First-principles data

With r²SCAN+U, we obtain for CaNi2TeO6 in No. 146 a C15 of 12.3 GPa.

With r²SCAN, we obtain for ScHf2Zr8 in P-1 a heat of formation of 0.09 eV atom⁻¹.

With r²SCAN, we obtain for Ru4Al3B2 in P4/mmm a reflectivity at 450 nm of 42 %, a reflectivity at 550 nm of 42 %, a reflectivity at 633 nm of 45 % and a reflectivity at 650 nm of 46 %.

Calculations on Li3USn2S6 in No. 12 with r²SCAN yield a nearest-neighbour bond length d(Li–S) of 2.60 Å, a nearest-neighbour bond length d(U–S) of 2.62 Å and a nearest-neighbour bond length d(Sn–S) of 2.86 Å.

With r²SCAN, we obtain for TiMnPt6 in No. 194 a distance between nearest platinum atoms of 2.75 Å, a nearest-neighbour bond length d(Mn–Pt) of 2.77 Å and a nearest-neighbour bond length d(Ti–Pt) of 2.77 Å.

With r²SCAN, we obtain for NbRuRhIr in No. 47 an average imaginary part of the interband relative permittivity (800–2500 nm) of 39.

Calculations on La5Sb4S in No. 87 with r²SCAN+rVV10 yield a 5d-projected local density of states at the Fermi level per eV per lanthanum atom of 0.38, a 4f-projected local density of states at the Fermi level per eV per lanthanum atom of 0.053, a 5s-projected local density of states at the Fermi level per eV per antimony atom of 0.001, a 5p-projected local density of states at the Fermi level per eV per antimony atom of 0.074 and a 3p-projected local density of states at the Fermi level per eV per sulfur atom of 0.027.

Calculations on KCuF6 in R-3m with r²SCAN yield an E_above_hull of 45 meV/atom, an E_coh of 2.88 eV atom⁻¹ and a density of 3.19 g cm⁻³.

With r²SCAN, we obtain for Ca2Al3Si4 in No. 36 a heat of formation of -0.17 eV atom⁻¹.

Calculations on MgNi12B5 in No. 71 with r²SCAN yield a mean Bader effective charge QB of Mg of 1.57 e, a mean Bader effective charge QB of Ni of -0.06 e and a mean Bader effective charge QB of B of -0.18 e.

Calculations on nickel antimonate (NiSb2O6) in No. 150 with r²SCAN+U yield a mean Bader effective charge QB of Ni of 1.37 e, a mean Bader effective charge QB of Sb of 3.11 e and a mean Bader effective charge QB of O of -1.27 e.

With r²SCAN, we obtain for Ba2In3Ga4Al in P-4m2 a magnitude of the Al quadrupole coupling constant of 6.30 MHz and a highest NQR transition frequency for Al of 1.89 MHz.

Calculations on Sc10Ge3Sb3 in No. 189 with r²SCAN yield an average imaginary part of the interband relative permittivity (800–2500 nm) of 21.

Calculations on CaRhIrGe2 in No. 119 with r²SCAN yield a ħω_p of 4.37 eV, an rms Fermi velocity ⟨v_F²⟩^(1/2) of 7.18 ×10⁵ m/s, a ρ·λ of 18.9 ×10⁻¹⁶ Ω m², a lowest plasma frequency ωp of 3.84 eV, a largest principal value of ωp of 5.28 eV and a ρλ product along the best axis of 14.4 ×10⁻¹⁶ Ω m².

Calculations on Ca3Co2Ga7 in No. 65 with r²SCAN yield a net magnetic moment μ of 0.00 μB/atom.

Calculations on LaPt3Ge in No. 107 with r²SCAN yield a bulk elastic modulus of 156 GPa.

With HSE, we obtain for PbHgCdF6 in No. 163 a calculated band gap of 3.87 eV.

With r²SCAN+rVV10, we obtain for La4ScTe5 in R-3m a maximum ρλ over the transport axes of 17.1 ×10⁻¹⁶ Ω m².

With r²SCAN, we obtain for Hf3Zn4Ga2 in C2/m a volume of 16.5 Å³ per atom.

With r²SCAN+U, we obtain for BaCu2(TeO3)2Cl2 in No. 4 a calculated minimum direct band gap of 1.92 eV and a calculated band gap in the presence of spin-orbit coupling of 1.92 eV.

With r²SCAN, we obtain for iron trialuminide (FeAl3) in No. 136 an electron effective mass m* of 1.20 m_0.

With r²SCAN+rVV10 shifted to the HSE06 gap, we obtain for ZrICl2 in No. 63 a refractive index at 589 nm for light polarized along a of 1.96, a refractive index along the b axis at 589 nm of 2.23 and a real part of the refractive index for E ∥ c at 589 nm of 0.26.

Calculations on CaCrGe2O6 in P21/c with r²SCAN+U yield a mean Bader effective charge QB of Ca of 1.65 e, a mean Bader effective charge QB of Cr of 1.49 e, a mean Bader effective charge QB of Ge of 2.45 e and a mean Bader effective charge QB of O of -1.34 e.

With r²SCAN+rVV10, we obtain for UOSeI in No. 160 a net magnetic moment μ of 0.25 μB/atom.

Calculations on C11H11NO4 in No. 2 with r²SCAN+rVV10 yield a mean Bader effective charge QB of C of 0.30 e, a mean Bader effective charge QB of H of 0.28 e, a mean Bader effective charge QB of O of -1.26 e and a mean Bader effective charge QB of N of -1.37 e.

Calculations on Ca2Zn7 in No. 166 with r²SCAN yield a bare intraband plasma frequency ħω_p of 4.76 eV, a smallest principal Drude plasma energy ħω_p of 3.75 eV, a lowest volume plasmon energy Ep of 11.70 eV, a −ε1/ε2 at 633 nm of 0.85, an opaque-surface solar absorptance α_sol of 28 % and a visible light transmission (VLT) through a 10 nm film of 27 %.

With r²SCAN shifted to the HSE06 gap, we obtain for Cd2SiO4 in Fddd a refractive index at 589 nm for light polarized along a of 1.88, a refractive index along the b axis at 589 nm of 1.86 and a real part of the refractive index for E ∥ c at 589 nm of 1.92.

Calculations on Hf6Pt7Al16 in No. 225 with r²SCAN yield a reflectivity at 450 nm of 51 %, a reflectivity at 550 nm of 44 %, a reflectivity at 633 nm of 46 % and a reflectivity at 650 nm of 47 %.

Calculations on Zr3TiPd2 in No. 99 with r²SCAN yield an imaginary dielectric function ε2 (interband only) at 0.5 eV of 32, an imaginary dielectric function ε2 (interband only) at 0.75 eV of 45, an imaginary dielectric function ε2 (interband only) at 1 eV of 44, an imaginary dielectric function ε2 (interband only) at 1.25 eV of 34, an imaginary dielectric function ε2 (interband only) at 1.5 eV of 37 and an imaginary dielectric function ε2 (interband only) at 2 eV of 29.

Calculations on TlPbCo2Cl8 in No. 148 with r²SCAN+U+rVV10 yield a size of the spin moment per cobalt atom with spin-orbit interaction included of 2.60 μ_B and a total spin magnetic moment with spin-orbit coupling of 6.76 μB per formula unit.

With r²SCAN, we obtain for FeNiPt3 in No. 15 a volume of 13.9 Å³ per atom.

Calculations on Ti2Ta4Nb in No. 2 with r²SCAN yield a σ_abs/V for a small spherical nanoparticle in water at λ = 400–700 nm of 17 μm²/μm³ and a σ_abs/V for a small spherical nanoparticle in water at λ = 700–1350 nm of 4.0 μm²/μm³.